Computed values

Task: estimate the harmonic transition-state theory on optB88-vdW//rev-vdW-DF2 result for SiH2OC(CF3)(CHC(CF3)(O))(ads) → SiHOC(CF3)(CHC(CF3)(O))(ads) + H(ads) on Rh(100) (remark: the same calculation in rev-vdW-DF2 missed its lab check on barriers; the saddle is mainly another motion than the bond's breaking; further bonds break past the saddle).
Answer: log10(kf/s⁻¹) at 200 °C 12.3, log10(kf/s⁻¹) at 300 °C 12.3, log10(kf/s⁻¹) at 400 °C 12.4 and log10 kb (s⁻¹ per site, unit coverages) at 300 °C 4.5

Task: estimate the harmonic transition-state theory on rev-vdW-DF2 result for CCHCHCHCO* dissociation into CHCHCHC* and CO* on Ir(100) (remark: this method missed its lab check on barriers).
Answer: log10(kf/s⁻¹) at 200 °C 10.4, log10(kf/s⁻¹) at 300 °C 10.9, log10(kf/s⁻¹) at 400 °C 11.2 and log10 kb (s⁻¹ per site, unit coverages) at 300 °C 1.1